With hybrid DFT (HSE06), we obtain for NaSSbSe (P2/m, monoclinic) an E_f of -0.6 eV per atom.
With r2SCAN+rVV10, we obtain for Cu2MnTi6V6 (Fmmm, orthorhombic) (remark: doubtful: it includes the strain energy of another functional's geometry) an E_f of 0.0 eV per atom.
Calculations on ordered Au2Si0.5Ge0.5O3 (P1, triclinic) with SCAN (remark: doubtful: it includes the strain energy of another functional's geometry) yield an E_f of -1.0 eV per atom.
With DFT (r2SCAN), we obtain for Ba2O4PbSr (Cmmm, orthorhombic) an E_f of -2.4 eV per atom.
With DFT-PBEsol, we obtain for Al3Ga8 (C2/m, monoclinic) an E_f of 0.0 eV per atom.
Calculations on ordered CrGaSe2.5S0.5 (Cm, monoclinic) with rev-vdW-DF2 yield an E_f of -0.6 eV per atom.
With mBEEF, we obtain for a nanosheet of HfI6Na2 (R-3, rhombohedral) (1-layer-thick film) (remark: doubtful: it includes the strain energy of another functional's geometry) an E_f of -1.3 eV per atom.
Calculations on GaInSe3 (Cmc2_1, orthorhombic) with r2SCAN+rVV10 yield an E_f of -0.7 eV per atom.